Computed values

* a-HfO2 (6.7 OH/nm²), reaction OH* + toluidine → C7H8N* + H2O (toluidine = p-toluidine), 1.19 nm² cell: r2SCAN+rVV10 (remark: not checked against measurements; one patch of a glass that a learned potential made) reaction energy (from the separated reactants to the adsorbed products) -0.44 eV, reaction energy (from the separated reactants to the separated products) 0.52 eV, reaction energy (from the separated reactants to the separated products, with the surface annealed) 0.21 eV, desorption energy of the gaseous product 0.96 eV
* otherwise clean Si(001)-2×1 with one C atom replacing the atom at the nearest equivalent top site not bonded to the site, reaction SiH2* → SiH* + H* (decomposition of an adsorbed fragment; the group's H moves to a surface Si atom that is bonded to its site) bridging neighbouring atoms of two dimers in one row (Si and Si), 2.36 nm² cell: rev-vdW-DF2//r2SCAN+rVV10 (remark: not checked against measurements) reaction energy (to the product, at the best site found) -0.65 eV
* reaction Ru(dmpd)* → Ru* + dmpd* on Ru(0001), dmpd: 2,4-dimethylpentadienyl: r2SCAN+rVV10//rev-vdW-DF2 (remark: this method puts whole depositions too far uphill) reaction energy (each species adsorbed separately) -0.37 eV
* dissociation of adsorbed RuF2 into adsorbed RuF and adsorbed F on the Ru/Si-terminated (110) surface of CsCl-type RuSi: r2SCAN+rVV10//rev-vdW-DF2 (remark: this method puts whole depositions too far uphill) reaction energy (each species adsorbed separately) -0.63 eV
* reaction H2* → 2 H* on Al-terminated RuAl(100) precovered with 14.9 F per nm², 1.07 nm² cell: rev-vdW-DF2 (remark: not checked against measurements; the surface itself rearranges) reaction energy (each species adsorbed separately) -0.75 eV
* surface reaction NH3(ads) + O(ads) → NH2(ads) + OH(ads) on Ir(111): optB88-vdW//rev-vdW-DF2 (remark: not checked against measurements) reaction energy (each species adsorbed separately) 0.59 eV
* Si0.5Ge0.5(100), with OH on each dimer's Si and H on its Ge, on alternate sides of the row, reaction BuSH → SBu* + H* (by S-H scission, opening one of the surface's Si-Ge bonds; BuSH = butanethiol), 1.22 nm² cell: ωB97M-V//r2SCAN+rVV10 (remark: not checked against measurements; one random arrangement of the alloy) reaction energy (from the separated reactants to the adsorbed products) -0.91 eV
* a-SiO2 (4.1 OH/nm²), reaction OH* + iPrOH → OiPr* + H2O (iPrOH = isopropanol), 1.45 nm² cell: ωB97M-V//r2SCAN+rVV10 (remark: not checked against measurements; one patch of a glass that a learned potential made; the slab has a lower form) reaction energy (from the separated reactants to the separated products) -0.19 eV
* the reaction CH3C(CH)O* → CH3CCH* + O* on Mo(110): r2SCAN+rVV10//rev-vdW-DF2 (remark: not checked against measurements) reaction energy (each species adsorbed separately) -2.43 eV
* reaction Ni(EtCp)* + O* → Ni(cyclo[C(CHCH3)CHCHCHCH])* + OH* on Ni(111): r2SCAN+rVV10//rev-vdW-DF2 (remark: this method puts whole depositions too far uphill) reaction energy (each species adsorbed separately) 0.08 eV
* reaction Ti(N(CH3)2)* + H* → Ti* + HN(CH3)2* on Al-terminated γ-TiAl(110): rev-vdW-DF2 (remark: this method puts whole depositions too far uphill) reaction energy (each species adsorbed separately) 0.98 eV
* CH3N(CH)N* dissociation into CH3NN* and CH* on Pt(111): r2SCAN+rVV10//rev-vdW-DF2 (remark: not checked against measurements) reaction energy (each species adsorbed separately) -0.93 eV
* the reaction CF3C(O)2CHC(CF3)O* → CHC(CF3)O* + CF3C(O)O* on Rh(211): optB88-vdW//rev-vdW-DF2 (remark: not checked against measurements) reaction energy (each species adsorbed separately) -1.04 eV
* m-ZrO2(-111) hydroxylated with 4.5 bridging OH nm⁻², reaction O-H* + HfCpCl3 → O-Hf(C5H5)Cl2* + HCl (HfCpCl3 = trichloro(cyclopentadienyl)hafnium), 1.33 nm² cell: r2SCAN+rVV10 (remark: not checked against measurements) reaction energy (from the separated reactants to the separated products) -1.62 eV
* the reaction CHNC* → CH* + CN* on Si-terminated IrSi(011) (axes b < a < c): RPBE//rev-vdW-DF2 (remark: not checked against measurements) reaction energy (each species adsorbed separately) 0.53 eV
* reaction Co(Cp)* + H* → Co* + CpH* on Co/Si-terminated CoSi(100): optB88-vdW//rev-vdW-DF2 (remark: this method puts whole depositions too far uphill) reaction energy (each species adsorbed separately) 1.47 eV